{"compound": "Ti6NbBi", "space_group": "#38", "method": "r²SCAN+SOC", "mean atomic volume [Å3/atom]": 18.1}
{"compound": "HfCuSi2", "space_group": "P4/nmm", "system": "(100) surface, 3.7 Å film", "method": "DFT (PBEsol)", "E_vac − EF [eV]": 4.05}
{"compound": "Ta3MoN4", "space_group": "#10", "system": "(110) face, thickness t = 12.5 Å", "method": "HSE06 hybrid DFT", "computed electronic band gap [eV]": 0.00}
{"compound": "TaTiCo4Al10", "space_group": "C2/m", "method": "SevenNet-0 (machine-learned potential)", "remark": "doubtful: the cell and its end members may not have kept one structure", "ΔE_mix vs. P2/m TiCo2Al5 and P2/m TaCo2Al5 [meV atom⁻¹]": -0.481}
{"compound": "Ag5SF4", "space_group": "I4/m", "system": "(110) surface, 11.0 Å film", "method": "vdW-DF-cx", "remark": "doubtful: it includes the strain energy of another functional's geometry", "surface energy γ [J m-2]": 0.75}
{"compound": "americium diiodide", "space_group": "#14", "system": "(001) face, thickness t = 11.4 Å", "method": "PBEsol+U", "remark": "doubtful: it includes the strain energy of another functional's geometry", "surface energy γ [J m-2]": 0.30}
{"compound": "SrY2F8", "space_group": "#5", "system": "(001) face, thickness t = 10.3 Å", "method": "DFT (PBEsol)", "E_vac − E_CBM [eV]": 1.53}
{"compound": "SnGeSe4", "space_group": "C2/c", "system": "sheet, 2 layers", "method": "rVV10", "cleavage energy [J m-2]": 0.43}
{"compound": "CrAl4", "system": "(101) film, about 12 Å thick ({215} on the underlying tetragonal axes)", "method": "rMS-RPBEl", "remark": "doubtful", "E_vac − EF [eV]": 4.07}
{"compound": "Y2RhSi2", "space_group": "#127", "system": "(100) face, thickness t = 6.5 Å", "method": "N12", "E_vac − EF [eV]": 3.15}
{"compound": "Zr2B", "space_group": "#12", "method": "DFT (PBEsol)", "computed electronic band gap [eV]": 0.00}
{"compound": "Zn2SnSiN4", "space_group": "Pmn21", "system": "Ga substituting for Si, 1 in 4", "method": "DFT-LDA", "remark": "doubtful: it includes the strain energy of another functional's geometry", "energy of substitution [eV]": 3.73}